Calculated properties

We ran DFT-r2SCAN on Th5Sn4 (P63/mcm) and found that its density is 10.08 g/cm³, its energy above competing phases is -41 meV/atom, its cohesive energy is 5.41 eV/atom and its states at Fermi level is 0.67 per eV per atom.

When MnFeI2F2 (I4122) is calculated with r2SCAN+U, the density is 4.88 g/cm³ and the energy above competing phases is 63 meV/atom.

When ZrCuSn (Pnma) is calculated with DFT-r2SCAN, the density is 8.12 g/cm³, the energy above competing phases is -28 meV/atom, the cohesive energy is 4.71 eV/atom and the states at Fermi level is 0.38 per eV per atom.

When tetragonal InTe (I4/mcm) is calculated with r2SCAN+rVV10, the density is 6.28 g/cm³, the cohesive energy is 2.95 eV/atom and the states at Fermi level is 0.024 per eV per atom. Experimentally, it has a density of 6.29 g/cm³ (tetragonal).

We ran r2SCAN+rVV10 on CsLuF4 (P4/mbm) and found that its density is 5.53 g/cm³ and its cohesive energy is 5.42 eV/atom.

We ran DFT-r2SCAN on SrP2O6 (C2) and found that its density is 3.19 g/cm³ and its cohesive energy is 5.53 eV/atom. In the lab, SrP2O6 (amorphous) shows a density of 3.15 g/cm³ (melt-quenched glass).

When Mg2I2O9 (P1) is calculated with DFT-r2SCAN, the density is 5.12 g/cm³ and the cohesive energy is 3.41 eV/atom.

When MgCr2O7 (C2) is calculated with r2SCAN+U, the density is 2.89 g/cm³ and the energy above competing phases is 16 meV/atom.

When ZnNi4GeO8 (F-43m) is calculated with r2SCAN+U, the density is 5.95 g/cm³, the energy above competing phases is 54 meV/atom and the states at Fermi level is 0.48 per eV per atom.

When ScBO3 (R32) is calculated with DFT-PBE, the density is 3.31 g/cm³ and the cohesive energy is 6.90 eV/atom. Experimentally, ScBO3 (calcite type, R-3c) has a density of 3.45 g/cm³.

We ran DFT-r2SCAN on Cs2TcF7 (P4/nmm) and found that its density is 3.71 g/cm³, its energy above competing phases is 160 meV/atom and its cohesive energy is 3.94 eV/atom.

We ran r2SCAN+U on Ba2VO(AsO4)2 (P21) and found that its density is 4.88 g/cm³ and its energy above competing phases is -8 meV/atom.

When ZnPt(CN)2 (Cmcm) is calculated with DFT-r2SCAN, the density is 5.42 g/cm³ and the cohesive energy is 5.24 eV/atom.

We ran DFT-r2SCAN on AcCuP (P63/mmc) and found that its density is 8.18 g/cm³, its energy above competing phases is 141 meV/atom, its cohesive energy is 4.63 eV/atom and its states at Fermi level is 0.49 per eV per atom.

We ran DFT-r2SCAN on AuAl2 (I4/mcm) and found that its density is 8.04 g/cm³, its energy above competing phases is 308 meV/atom, its cohesive energy is 3.71 eV/atom and its states at Fermi level is 0.33 per eV per atom. In the lab, AuAl2 (fcc, Fm-3m) shows a density of 7.71 g/cm³ (X-ray density from lattice constant).

When FeOF (Pmn21) is calculated with r2SCAN+rVV10, the density is 4.66 g/cm³, the energy above competing phases is -2 meV/atom and the cohesive energy is 5.03 eV/atom. Experiment gives FeOF (rutile, P42/mnm) a density of 4.56 g/cm³ (X-ray density, X-ray cell).

When FeIBrF (P-4m2) is calculated with r2SCAN+rVV10, the density is 4.81 g/cm³, the energy above competing phases is 31 meV/atom and the cohesive energy is 3.36 eV/atom.

We ran r2SCAN+U on Li2FeO3 (C2/c) and found that its density is 3.92 g/cm³.

We ran r2SCAN+rVV10 on Cs2KBiCl6 (P42/m) and found that its density is 3.81 g/cm³, its energy above competing phases is 7 meV/atom and its cohesive energy is 3.25 eV/atom.

We ran r2SCAN+U on FePtO3(OH) (P21) and found that its density is 7.99 g/cm³.

When YBiSe3 (Pnma) is calculated with r2SCAN+rVV10, the density is 6.76 g/cm³, the energy above competing phases is 16 meV/atom and the cohesive energy is 4.30 eV/atom.

We ran DFT-r2SCAN on ReNiSi (P-62m) and found that its density is 12.48 g/cm³, its energy above competing phases is 37 meV/atom, its cohesive energy is 5.97 eV/atom and its states at Fermi level is 0.77 per eV per atom.

We ran DFT-r2SCAN on Ba2CePdO6 (Fm-3m) and found that its density is 6.90 g/cm³ and its cohesive energy is 5.50 eV/atom.

When Li2RaCoO4 (I-42m) is calculated with r2SCAN+U, the density is 5.53 g/cm³ and the energy above competing phases is 93 meV/atom.